DFT results

At the r2SCAN level, Ca₂Au₉Bi (space group R3̄m) shows an electrons per atom (filled shells, Au 5d) of 9.8, a band centre from the Fermi level (filled shells, Au 5d) of -4.56 eV, an electrons per atom (filled shells, Bi 6s) of 2.0, a band centre from the Fermi level (filled shells, Bi 6s) of -10.82 eV, an electrons per atom (filled shells, Bi 6p) of 3.6 and a band centre from the Fermi level (filled shells, Bi 6p) of -2.43 eV.
At the r2SCAN level, K₂ZnPt₂O₆ (space group C2/m) shows an electrons per atom (filled shells, K 3p) of 5.9, a band centre from the valence band top (filled shells, K 3p) of -12.87 eV, an electrons per atom (filled shells, Zn 3d) of 9.9, a band centre from the valence band top (filled shells, Zn 3d) of -4.38 eV, an electrons per atom (filled shells, Pt 5d) of 7.7 and a band centre from the valence band top (filled shells, Pt 5d) of -3.30 eV.
At the r2SCAN level, TaCo₃In₂ (space group P4/mmm) shows an electrons per atom (filled shells, In 5p) of 2.4 and a band centre from the Fermi level (filled shells, In 5p) of -3.98 eV.
At the r2SCAN level, YbAm2NbO6 (space group P21/c) shows an electrons per atom (filled shells, Am 5f) of 6.7, a band centre from the valence band top (filled shells, Am 5f) of -0.31 eV, an electrons per atom (filled shells, Nb 4d) of 2.6, a band centre from the valence band top (filled shells, Nb 4d) of -6.35 eV, an electrons per atom (filled shells, O 2p) of 4.8 and a band centre from the valence band top (filled shells, O 2p) of -5.10 eV.